Calculated properties

Crystal	Functional	Remark	Result
ML MoTe2 on a Ti (0001) electrode	r2SCAN+rVV10	-	unrelaxed work of separation W_sep 1.693 J/m2; interfacial separation d_int 2.526 Å; WF of the contact 4.597 eV; vacuum level with the sheet relative to that without it -0.323 eV
Zr3Nb on an a-HfSiO4 substrate	r2SCAN with HSE06 band edges	a learned potential made the glass; doubtful	Schottky barrier height for holes 4.882 eV
SrHfO3/SrZr0.5Ti0.5O3 on SrHfO3(001)	a dielectric-dependent hybrid + SOC	-	valence band offset ΔEv (positive if lower in SrZr0.5Ti0.5O3) -0.372 eV; theoretical bandgap of SrHfO3 6.437 eV; theoretical bandgap of SrZr0.5Ti0.5O3 4.427 eV
ScCu2Ga on AlGaAs2(110)	r2SCAN with HSE06 band edges	this method failed its lab check	Schottky barrier height for electrons 0.69 eV; Schottky barrier height for holes 1.05 eV
Sb (0001)/KBrO3 (11-20) interface	r2SCAN+rVV10 with HSE06 band edges	this method failed a lab check: a barrier's change between two metals on one substrate	Schottky barrier height for electrons 1.68 eV; Schottky barrier height for holes 3.10 eV
AlAs1−xSbx (x = 0.5625)/InP heterostructure, strained to InP (001)	HSE06 + SOC	-	conduction band offset ΔEc (positive if lower in AlAs0.4375Sb0.5625) -0.611 eV; valence band offset ΔEv (positive if lower in InP) 0.515 eV; theoretical bandgap of AlAs0.4375Sb0.5625 1.480 eV; theoretical bandgap of InP 1.384 eV
Ba/Ga2AsP (001)	r2SCAN	-	areal energy density of the interface -1.76 J/m2
LaCuO2 (01-12)/Cu2CdGeSe4 (001) junction	r2SCAN+rVV10	-	work of separation 0.72 J/m2; minimum distance across the interface d_min 1.98 Å; dipole potential step across the interface -0.89 eV